Computed values

When zinc-blende SiC (start: r²SCAN, carriers: electrons) is calculated with G0W0 from r²SCAN, the electron mass by G0W0, in the lightest direction is 0.29 mₑ, the electron mass by G0W0, in the heaviest direction is 0.29 mₑ, the density-of-states mass of the electrons by G0W0 is 0.67 mₑ, the assured density-of-states mass of the electrons by G0W0 is 0.67 mₑ, the complexity factor of the electrons by G0W0 is 3.5 and the assured complexity factor of the electrons by G0W0 is 3.5. We ran G0W0 from r²SCAN on tetragonal ZnGa2SnAs4 (I-4, #82) (start: r²SCAN, carriers: electrons) and found that its electron mass by G0W0, in the lightest direction is 0.05 mₑ, its electron mass by G0W0, in the heaviest direction is 0.06 mₑ, its assured density-of-states mass of the electrons by G0W0 is 0.05 mₑ, its complexity factor of the electrons by G0W0 is 0.9 and its assured complexity factor of the electrons by G0W0 is 0.9. When rhombohedral Pd2HfS6 (R-3m, #166) (start: r²SCAN, carriers: electrons) is calculated with G0W0 from r²SCAN, the electron mass by G0W0, in the lightest direction is 0.46 mₑ, the electron mass by G0W0, in the heaviest direction is 1.22 mₑ, the assured density-of-states mass of the electrons by G0W0 is 2.08 mₑ, the complexity factor of the electrons by G0W0 is 7.1 and the assured complexity factor of the electrons by G0W0 is 6.9. When orthorhombic CdGeS (Pmn21, #31) (start: r²SCAN, carriers: electrons) is calculated with G0W0 from r²SCAN, the electron mass by G0W0, in the lightest direction is 0.11 mₑ, the electron mass by G0W0, in the heaviest direction is 0.12 mₑ, the assured density-of-states mass of the electrons by G0W0 is 0.11 mₑ, the complexity factor of the electrons by G0W0 is 0.9 and the assured complexity factor of the electrons by G0W0 is 0.9.